Simulation summary

Task: estimate the r2SCAN+U result for rhombohedral NaBa$_{3}$NpO$_{6}$ (R-3c, no. 167).
Answer: ⟨V$_{Bader}$⟩(Na) 8.9 Å^3, ⟨V$_{Bader}$⟩(Ba) 24.9 Å^3, ⟨V$_{Bader}$⟩(Np) 14.5 Å^3 and ⟨V$_{Bader}$⟩(O) 16.4 Å^3

Task: estimate the r2SCAN meta-GGA result for trigonal La$_{2}$Pd$_{12}$Si$_{7}$ (P-3, no. 147).
Answer: orbital-resolved DOS at E$_{F}$ for La 5d (eV⁻¹ per La atom) 0.65, orbital-resolved DOS at E$_{F}$ for La 4f (eV⁻¹ per La atom) 0.061, orbital-resolved DOS at E$_{F}$ for Pd 4d (eV⁻¹ per Pd atom) 0.19 and orbital-resolved DOS at E$_{F}$ for Si 3p (eV⁻¹ per Si atom) 0.35